First-principles data

Formula  Symmetry  Case  Theory  Remark  Result
Al2 Pt1  Fm-3m  V_Al–H complex, hydrogen with 1 Pt and 1 Al in its coordination shell  r2SCAN  rough, from a coarse k-mesh  relaxation volume -3.5 Å³
3C-SiC  -  iron substituting for carbon (Fe_C), q = +1, S = 1/2, Fe displaced into an interstitial-vacancy-like configuration, defect density 1e20 cm⁻³, without electron-phonon scattering  r2SCAN + T-matrix and Boltzmann transport  this method missed its lab check on dopants that give free carriers; the defect's scattering is probably a little low; leaves out scattering by the defect's spin or reorientation; may not be converged in the phonon mesh  phononic thermal conductivity k_ph at 200 K 239 W/(m·K); phononic thermal conductivity k_ph at 400 K 143 W/(m·K); phononic thermal conductivity k_ph at 600 K 106 W/(m·K)
O vacancy with added N near the amorphous Al2O3/amorphous InGaZnO4 interface  -  in the amorphous InGaZnO4, 1.5 Å away from interface 1  HSE06  one site in one model; the glass itself may hold the carrier; the passivant doesn't stay bonded at the defect; the defect moves or rebonds away from this site; its depth differs with its charge; this method missed its lab check  +4/+2 CTL referenced to the VBM of amorphous InGaZnO4 1.65 eV
NH2OH-induced Mo-O bond rupture in the MoO2(OH)-OMoO2OH cluster model of MoO3 in aqueous media with the reagent's O as the donor atom  -  3 extra explicit H2O, [etchant] = 1 M, incoming ligand coordinates to the metal first  ωB97M-V/SMD//B3LYP-D4  this method missed its lab check; rough, as its top isn't a saddle; the metal has fewer neighbors than in many solids, so may react far more easily than its film; the metal may hold too few waters; ωB97M-V's barriers on metals are below measured ones; forms with a further bridge, which can be much lower, were left out  largest free energy barrier at 25 °C measured from the reactants or any preceding minimum 43.5 kJ mol⁻¹; log10 k (Eyring, per bond, k in s⁻¹, 25 °C, 1 M etchant) 5.2
β-Si3N4(0001) slab carrying 6.0 OH and 6.0 NH surface groups per nm²  -  MoCl5 adsorbed, 1.50 nm² surface unit cell  transition-state theory on optB88-vdW//r2SCAN+rVV10  not checked against measurements; includes a surface proton's move; the slab has a lower form  Arrhenius activation energy E_a,des for desorption of the intact molecule, T = 250 °C 1.54 eV; log10 of the molecular desorption rate constant in s⁻¹ at 150 °C -0.5; log10 of the molecular desorption rate constant in s⁻¹ at 250 °C 3.1; log10 of the molecular desorption rate constant in s⁻¹ at 350 °C 5.4; log10 of the molecular desorption rate constant in s⁻¹ at 450 °C 7.1
amorphous InGaZnO4 quenched at 270 K/ps  -  Zn atom (bonded to 3 O; to 4 O without the defect; 2.52 Å from the defect) at an O vacancy holding two H (charge +2; as one H on metal and a hydroxyl; the missing O was bonded to 1 In, 1 Ga and 2 Zn; nearest metals Ga at 1.8 Å, In at 2.1 Å, Zn at 2.4 Å, Zn at 2.5 Å and In at 3.5 Å)  LAK on r2SCAN geometries  such values missed their lab check; a learned potential made the glass  ⁶⁷Zn quadrupolar coupling constant C_Q 51.5 MHz
a-In-Ga-O (cation ratio In:Ga = 3:1)  -  In atom (bonded to 5 O; 3.42 Å from the defect) at interstitial H (charge -1; as a hydroxyl; nearest metals In at 2.6 Å, In at 2.6 Å, In at 3.2 Å, Ga at 3.2 Å and In at 3.3 Å)  LAK on r2SCAN geometries  such values missed their lab check, which had only other elements; a learned potential made the glass; it may ionize in a larger cell; metals trap two of the electrons, and in HSE06 such forms are almost never as stable as charge +1  ¹¹⁵In nuclear quadrupole coupling constant (C_Q) 191 MHz
bilayer of WSSe (S-W-Se from the bottom) on MoSSe (Se-Mo-S from the bottom) in AbA BaB stacking  -  stacking written from the bottom layer up, anion sites capitalized, lattice mismatch fully accommodated by strain  HSE06 on r2SCAN+rVV10 geometries  not checked against measurements  computed band-gap energy 1.40 eV
neutral Sb atom interacting with a neutral Ta atom in vacuum  -  most stable electronic state found within the spin-unrestricted approach  scalar-relativistic r2SCAN  -  N↑ − N↓ at 0.4 Å separation 4; N↑ − N↓ at 0.45 Å separation 2; N↑ − N↓ at 0.6 Å separation 0.00; N↑ − N↓ at 0.7 Å separation 0.00; N↑ − N↓ at 0.8 Å separation 0.00; N↑ − N↓ at 0.9 Å separation 0.00
rutile (TiO2)  -  vacant oxygen site (Va_O), charge 0, spin 1, about C1 symmetry, nucleus: Ti with 6 O at 2.00 to 2.03 Å, with the most spin  DD-PBE0 on HSE06 geometries  -  local spin population from Voronoi analysis 0.590 electrons
amorphous In-Ga-Zn oxide (In:Ga:Zn = 4:2:3)  -  O atom (of a hydroxyl; neighbours Zn at 1.98 Å (which has 4 O), Zn at 2.05 Å (4 O), Zn at 2.06 Å (4 O); H at 0.989 Å; 0.99 Å from the defect) at interstitial H (charge +1; as a hydroxyl; nearest metals Zn at 2.3 Å, Zn at 2.4 Å, Zn at 2.8 Å, In at 2.9 Å and Zn at 2.9 Å)  LAK on r2SCAN geometries  such values missed their lab check; a learned potential made the glass  ¹⁷O quadrupolar coupling constant C_Q -5.52 MHz; electric-field-gradient (EFG) asymmetry η 0.61
the gas-phase dissociation nHexNH2 → CH3CH2CH2CH2CH2 + CH2NH2  -  parent molecule: hexylamine  CCSD(T)//ωB97X-D3(BJ)  not checked against measurements  bond cleavage energy at 0 K 3.49 eV
FeSi-type RuSi  P213  molybdenum interstitial defect (Mo_i)  HSE06  a lower state may be missing; a further charge may be stable; a charge may not be stable; this method missed its lab check  upper limit of the stable charge-state range 3 e
free-standing ZrO2 slab (parent phase: polar orthorhombic Pca21, orientation: (101), cation layers: 8)  -  clean slab at +3% equibiaxial strain, polar axis along [001]  r2SCAN on r2SCAN+rVV10 geometries  not checked against measurements  energy of the equally strained parent crystal relative to the unstrained bulk monoclinic (P21/c) phase 101.1 meV per cation
single Se interstitial in the interior of a freestanding, 4% biaxially tensile-strained 2H-WSe2 monolayer  -  -  HSE06  such values missed their lab check  (+2/+1) CTL above the VBM -0.27 eV; (+2/+1) CTL below the CBM 1.76 eV; CTL (+2/+1) w.r.t. vacuum -5.87 eV
amorphous In-Zn oxide (In:Zn = 1:1)  -  H on metal at an O vacancy holding two H (charge +2)  r2SCAN  such values missed their lab check, which had only other elements; a learned potential made the glass; some sites aren't minima in HSE06  mean magnitude of the ²H quadrupolar coupling constant C_Q over 4 sites 0.042 MHz; minimum magnitude of the ²H quadrupolar coupling constant C_Q over 4 sites 0.037 MHz; highest absolute value of C_Q(²H) across 4 sites 0.049 MHz; standard deviation (1σ) of the magnitude of the ²H quadrupolar coupling constant C_Q over 4 sites 0.006 MHz